{"compound": "Na2Pb2(CO3)3", "space_group": "Amm2, #38", "method": "r²SCAN", "effective mass of electrons [m₀]": 0.67}
{"compound": "TaVFe2", "space_group": "P4/mmm, #123", "method": "r²SCAN", "C_abs/V of a small sphere in water (400–700 nm) [μm²/μm³]": 12, "C_abs/V of a small sphere in water (700–1350 nm) [μm²/μm³]": 4.7}
{"compound": "HoNiB4", "space_group": "I4/mmm, #139", "method": "r²SCAN", "L* value": 75, "CIE 1976 a* coordinate": 0.00, "CIELAB b*": 6, "chroma (C*ab)": 6}
{"compound": "filled skutterudite BaCo4Sb12", "method": "r²SCAN", "size of the spin moment per cobalt atom with spin-orbit interaction included [μB]": 0.63, "total spin magnetic moment with spin-orbit coupling [μB per formula unit]": 2.00}